Calculated properties

At the r2SCAN meta-GGA level, Hf2AuSb3 [P-4m2] shows a bulk modulus K of 107 GPa. At the r²SCAN+rVV10 level, tetragonal BaRuSnP [No. 129] shows a Ba 5p electron count per atom (filled states) of 6.0, an EF-referenced center of mass of the occupied Ba 5p partial DOS of -13.95 eV, a Ru 4d electron count per atom (filled states) of 7.6, an EF-referenced center of mass of the occupied Ru 4d partial DOS of -2.88 eV, a Sn 5s electron count per atom (filled states) of 1.5 and an EF-referenced center of mass of the occupied Sn 5s partial DOS of -7.14 eV. According to r2SCAN meta-GGA, SrCu2In3 [Cmcm] has a L* value of 83, a CIE 1976 a* coordinate of -1, a CIELAB b* of -1 and a CIELAB chroma C* of 2. At the r²SCAN+rVV10 level, tetragonal FrLaTe₄ [No. 125] shows an electric field gradient (EFG) Vzz at tellurium nuclei of 73.8 ×10²¹ V/m² and an asymmetry parameter η of the Te EFG tensor of 0.12. According to HSE06 hybrid DFT, trigonal Zr₃SeCl₇ [No. 156] has a calculated lowest direct bandgap of 1.37 eV. According to r2SCAN meta-GGA, hexagonal Zr₂Zn₂InAl [No. 187] has a Zr 4d projected DOS at the Fermi level (states/eV per Zr atom) of 0.77, a Zn 3d projected DOS at the Fermi level (states/eV per Zn atom) of 0.012, an In 5s projected DOS at the Fermi level (states/eV per In atom) of 0.005, an In 5p projected DOS at the Fermi level (states/eV per In atom) of 0.085 and an Al 3p projected DOS at the Fermi level (states/eV per Al atom) of 0.15. At the r2SCAN meta-GGA level, tetragonal V₄Ru₅In [No. 123] (remark: metallic, and in good metals electrons carry most of the heat) shows a Pugh's ductility index (B/G) of 2.38, a longitudinal wave velocity of 6.00 km s⁻¹, a transverse speed of sound of 3.11 km s⁻¹, a mean sound velocity vm of 3.49 km s⁻¹, a θD of 430 K and a minimum lattice thermal conductivity κ_min of 1.2 W/mK. According to r2SCAN meta-GGA, tetragonal LiCaAl₃N₄ [No. 88] has an energy above the convex hull of 11 meV atom⁻¹, a cohesive energy (E_coh) of 5.13 eV per atom and a density of 3.07 g cm⁻³. According to r2SCAN meta-GGA, hexagonal Zr₃Ir₂PdAl₃ [No. 189] has an absolute value of eQV_zz/h at the palladium nucleus of 126 MHz, a highest-frequency Pd NQR line of 37.7 MHz, an electric field gradient (EFG) Vzz at aluminum nuclei of 1.15 ×10²¹ V/m², an asymmetry parameter η of the Al EFG tensor of 0.48, an absolute value of eQV_zz/h at the aluminum nucleus of 4.07 MHz and a highest-frequency Al NQR line of 1.17 MHz. At the r2SCAN meta-GGA level, orthorhombic Sr₄PdPt₃ [No. 25] shows a Pd–Pt nearest-neighbor distance of 2.74 angstrom, a shortest Pt–Pt bond length of 2.77 angstrom and a Sr–Pt nearest-neighbor distance of 3.15 angstrom. According to r²SCAN+rVV10, triclinic C₅H₁₁Cl₂O₃V [No. 2] has a calculated energy gap of 2.19 eV. According to r²SCAN+rVV10, monoclinic C₁₄H₁₀CoN₈O₂ [No. 12] has a net magnetic moment μ of 0.00 μB per atom. At the r2SCAN meta-GGA level, triclinic Cm₃Os₂O₁₀ [No. 2] shows a volume of 12.6 Å³ per atom. At the r²SCAN+rVV10 level, rhombohedral CaEuPBr [No. 160] shows an absolute value of eQV_zz/h at the europium nucleus of 133 MHz, a highest-frequency Eu NQR line of 39.9 MHz, an electric field gradient (EFG) Vzz at phosphorus nuclei of 1.44 ×10²¹ V/m², an asymmetry parameter η of the P EFG tensor of 0.00, an electric field gradient (EFG) Vzz at bromine nuclei of -1.95 ×10²¹ V/m² and an asymmetry parameter η of the Br EFG tensor of 0.00. According to r2SCAN meta-GGA, ScCuIn5 [P4/mmm] has an average partial charge on scandium by Bader partitioning of 1.39 e, an average partial charge on copper by Bader partitioning of -0.33 e and an average partial charge on indium by Bader partitioning of -0.21 e. According to r2SCAN meta-GGA, tetragonal Pa₂MoSi₂ [No. 127] has a spectral width of the hyperbolic regime of 0.00 eV and an interband ε2 averaged over 800–2500 nm of 52.